Calculated properties

| Crystal | System | Theory | Remark | Result |
|---|---|---|---|---|
| dissociation step *CH₂OH → *CH₂ + *OH on the (101̄5) facet of Ru | - | harmonic transition-state theory on RPBE//rev-vdW-DF2 | - | base-10 logarithm of the forward reaction rate constant in s⁻¹ at 200 °C 8.9; base-10 logarithm of the forward reaction rate constant in s⁻¹ at 300 °C 9.8; base-10 logarithm of the forward reaction rate constant in s⁻¹ at 400 °C 10.4; log10 of the reverse reaction rate per site in s⁻¹ at unit coverages and 300 °C 0.1 |
| a bilayer of WSSe (Se-W-S from the bottom) on MoSe2 sliding from AbA BaB to AbA CbC stacking | sites lettered from the bottom, anions in capitals, strained to a common lattice | LDA | not checked against measurements | peak interfacial shear stress for layers sliding out of the AbA BaB configuration 873 MPa |
| initially bare β-Si3N4(10-10), after replacing 4.5 N per nm² by 3 F each | 1.32 nm² cell | rev-vdW-DF2//r²SCAN+rVV10 | a rebuilt layer, which a real surface needn't reach | vacuum-level shift ΔE_vac from the unmodified surface, with the slab-interior potential as reference 0.75 eV |
| 2H-tungsten disulfide | substitutional Ba on the W site (Ba_W) | HSE06 | - | most positive stable charge state 0.00 e; minimum stable charge q_min -2 e |
| amorphous HfO2 with 6.7 OH per nm² | reaction O-H* + Hf(MeCp)2Me(OMe) → O-Hf(MeCp)2(OMe)* + CH4 (Hf(MeCp)2Me(OMe) = methoxo(methyl)bis(methylcyclopentadienyl)hafnium) at a full inhibitor layer of acetic acid (bound by AcOH + OH* → C2H3O2* + H2O; 6.7 per nm²), less one molecule per cell,, 1.19 nm² cell | optB88-vdW//r²SCAN+rVV10 | not checked against measurements; a lower path may exist; a spectator ligand has slipped on or left its metal; a surface atom is drawn up, over an unknown barrier; an unconfirmed saddle; one patch of a glass that a learned potential made | energy of the transition state with respect to the separated reactants 0.72 eV; ETS − EIS, with the adsorbed state as initial state (IS) 1.76 eV; ΔETS, inhibited minus uninhibited surface, each at its best site 1.37 eV |
| defect complex of an oxygen vacancy and an added hydrogen atom near the a-HfO₂/a-In₂O₃ heterointerface | z = 2.4 Å into amorphous In₂O₃, with z = 0 at interface 1 | r2SCAN | one site in one model; the passivant doesn't stay bonded at the defect; this method missed its lab check | relaxed O-H bond length, charge +3 0.973 Å; harmonic ν(O-H) at charge state +3 3625 1/cm; anharmonic O-H stretch wavenumber, charge state +3 3434 1/cm; harmonic O-D stretching-mode wavenumber in the +3 charge state 2639 1/cm; anharmonic O-D stretching frequency, charge state +3 2537 1/cm |
| gas-phase ion-pair formation e⁻ + Rh(MeCp) → Rh⁺ + MeCp⁻ + e⁻ | - | ωB97M-V//ωB97X-D3(BJ) | not checked against measurements; an atom's spin-orbit lowering may be too small | thermochemical onset at 0 K 8.70 eV |
| low-density a-InGaZnO₄ (ρ = 5.53 g/cm³) | 11 O atoms (those within 4 Å of the defect) at an O vacancy holding one H (charge +1; as H on metal; the missing O was bonded to 1 Ga and 2 Zn; nearest metals Zn at 2.1 Å, Ga at 2.2 Å, Zn at 2.5 Å, Zn at 3.3 Å and Ga at 3.8 Å) | r2SCAN | not checked against measurements; a learned potential made the glass; includes a lasting rearrangement of the glass; without the cell's charged background, about 0.2 eV higher per unit of positive charge | average initial-state O 1s core-level binding energy shift relative to the same atoms in the defect-free structure 0.16 eV |
| AlN(0001):H | reaction Ga(CH3)3(g) + H* → Ga(CH3)2* + CH4(g) (exchange with a surface group; the molecule's C atom bonds to the surface group's H atom, and the rest of the molecule stays on the surface) at a surface Al atom, 3/4 ML H, 1.00 nm² supercell | r²SCAN+rVV10 | not checked against measurements; other bonds change too; the product isn't quite the equation's | reaction energy from separated reactants to separated products -0.31 eV; reaction energy excluding product desorption (separated reactants to adsorbed products) -0.44 eV; product desorption energy 0.14 eV |
| amorphous silicon oxyfluoride (SiOF) whose F atomic fraction is 7% (represented by Si₃₆F₈O₆₈) | one H2O molecule | r²SCAN+rVV10 | not checked against measurements; the glass is a bond-switching model; in some cells one of the path's saddles is unconfirmed, so the barrier may be too low | gas permeation barrier, taken as the maximum insertion energy along the easiest path through the glass with respect to the free gas (median of 5 supercells) -0.09 eV; ZPE-corrected permeation barrier (highest point on the lowest-barrier path through the glass, relative to the free gas, median of 5 cells) 0.00 eV; median diffusion barrier over 5 cells (highest point on the lowest-barrier path through the glass, relative to the lowest-energy site) 0.42 eV; E_diff incl. ZPE (top of easiest path through the glass vs. lowest site, median of 5 cells) 0.43 eV |
| TiN (100) (bare starting surface, added oxygen coverage 2.8 nm⁻²) | recoil ejection of TiO from the surface, 7.482 eV of recoil energy imparted along the outward normal to the entire TiO moiety, attached via 5 Ti–N bonds with its Ti lying 1.65 Å beneath the topmost atom, 0.71 nm² simulation cell, 0 K, single run | r²SCAN molecular dynamics | - | change in potential energy ΔU at t = 12.71 fs 1.12 eV; change in potential energy ΔU at t = 23.52 fs 2.75 eV; change in potential energy ΔU at t = 39.5 fs 4.46 eV; change in potential energy ΔU at t = 59.15 fs 5.82 eV; change in potential energy ΔU at t = 90.02 fs 6.56 eV; change in potential energy ΔU at t = 132.13 fs 6.78 eV |
| gaseous (SiH3)2O | name: disiloxane | binary-encounter-Bethe (BEB) theory on Hartree-Fock orbitals with an ωB97M-V threshold | not checked against measurements | total ionization cross section at an incident electron energy of 12 eV 0.0924 Å²; total ionization cross section at an incident electron energy of 15 eV 0.961 Å²; total ionization cross section at an incident electron energy of 20 eV 3.11 Å²; total ionization cross section at an incident electron energy of 30 eV 6.38 Å²; total ionization cross section at an incident electron energy of 50 eV 8.80 Å²; total ionization cross section at an incident electron energy of 70 eV 9.23 Å² |